rhombohedral V7Zn (No. 166), neutral vanadium monovacancy (v_V) (next to 7 V and 1 Zn), 32-atom cell
functional: r²SCAN
density of states within about 0.4 eV of the Fermi level: 1.162 states/eV per atom

tetragonal KNaGdTaO5 (No. 129), F-for-O substitution (FO) (4-fold site), 1 in 20
functional: r²SCAN
substitution energy: 1.01 eV

ScBi3S6 (R-3)
functional: PBEsol
elastic constant C13: 55.84 GPa
elastic constant C33: 72.75 GPa
elastic constant C44: 17.92 GPa
Poisson's ratio (Hill average): 0.383

orthorhombic Cs2LiSb (No. 63)
functional: rev-vdW-DF2
mean electron effective mass: 0.17 m_e

hexagonal TiRuP (No. 189)
functional: r²SCAN
density of states within about 0.2 eV of the Fermi level: 0.697 states/eV per atom

orthorhombic Ti2B3 (No. 63), neutral interstitial B (B_i), 50-atom cell
functional: r²SCAN
largest shift of a host atom: 0.317 Å

tetragonal Sc4ZrZn(110) slab (No. 123), 6.8 Å film
functional: vdW-DF-C09
work function: 2.63 eV

Ni3AgAl4 (R3m), (11-20) surface, 6.8 Å film
functional: r²SCAN
remark: doubtful
work function: 4.17 eV

hexagonal Zr2Co3Al(10-10) slab (No. 194), 13.1 Å film
functional: HSE03
calculated band gap: 0.00 eV

monoclinic Sb4As2TeS3 (No. 8)
functional: r2SCAN+D3(BJ)
formation energy: -0.20 eV/atom

monoclinic YO2(010) slab (No. 12), 9.3 Å film
functional: PBEsol
ionization energy: 3.99 eV

cubic Nb4Co4Si3Ge (No. 215)
functional: PBEsol
formation energy: -0.67 eV/atom

monoclinic In2GaSb3 (No. 12), Sn-for-Ga substitution (SnGa), 1 in 4
functional: PBEsol
remark: doubtful
substitution energy: -0.05 eV

monoclinic SrCaAg(001) slab (No. 12), 14.5 Å film
functional: HSE06
remark: doubtful: it includes the strain energy of another functional's geometry
surface energy: 0.53 J/m2

orthorhombic LaAgZn2(001) slab (No. 62), 15.3 Å film
functional: HISS
work function: 2.84 eV

monoclinic ditungsten trinitride (W2N3) (No. 8)
functional: r²SCAN
lattice constant a: 4.991 Å
lattice constant b: 8.592 Å
lattice constant c: 5.342 Å

Sc5Sb4Te (I4/m)
functional: TASK
density of states within about 0.2 eV of the Fermi level: 0.244 states/eV per atom

rhombohedral In6Sn(11-20) slab (No. 148), 14.0 Å film
functional: r²SCAN
remark: doubtful: it includes the strain energy of another functional's geometry
surface energy: 0.21 J/m2

trigonal Au3CuSn4 (No. 164)
functional: HSE06
density of states within about 0.4 eV of the Fermi level: 0.307 states/eV per atom

tetragonal TiCoGe2(100) slab (No. 129), 3.7 Å film
functional: r2SCAN+rVV10
work function: 4.64 eV

monoclinic potassium hexafluoroarsenate(V) (KAsF6) (No. 12), (010) face, 7.7 Å film
functional: r2SCAN+D4
ionization energy: 10.10 eV

cubic strontium ferrate(IV), Ru-for-Fe substitution (RuFe), 1 in 7
functional: r²SCAN
lattice constant a: 3.852 Å
mean distance from the doped site to its 6 nearest neighbours: 1.943 Å
change in volume per atom: 1.967 %

triclinic Ta7VC8 (No. 2), Si-for-C substitution (Si_C) (site 4 of 4), 1 in 16
functional: r²SCAN
substitution energy: 2.85 eV

orthorhombic CuInSbS4 (No. 74)
functional: BEEF-vdW
volume: 22.2 Å³/atom

Li2TiN2 (P-3m1), (11-20) surface, 9.1 Å film
functional: HSE12s
remark: doubtful: it includes the strain energy of another functional's geometry
surface energy: 1.65 J/m2

rhombohedral YScCS (No. 160), Zr-for-Y substitution (ZrY), 1 in 13
functional: HSE06
calculated widest gap near the Fermi level: 0.368 eV
calculated gap between filled and empty levels: 0.000 eV

tetragonal FeNiZn2(110) slab (No. 123), 3.7 Å film
functional: r2SCAN+rVV10
surface energy: 2.00 J/m2

orthorhombic La5Si3O (No. 69), neutral La monovacancy (VLa) (17-fold site), 36-atom cell, from the pure elements
functional: HSE06
remark: doubtful: it includes the strain energy of another functional's geometry
formation energy: 2.05 eV

wolframite-type scandium orthoniobate
functional: r²SCAN
lattice constant a: 4.821 Å
lattice constant b: 5.688 Å
lattice constant c: 5.093 Å

trigonal FeCo4Ni(11-20) slab (No. 156), 3.7 Å film
functional: r²SCAN
largest spin moment on one atom: 3.204 μB

tetragonal LuNbSi (No. 129)
functional: PBEsol
calculated band gap: 0.00 eV

monoclinic La2AlSi (No. 11)
functional: OFR2
remark: doubtful: it includes the strain energy of another functional's geometry
formation energy: -0.64 eV/atom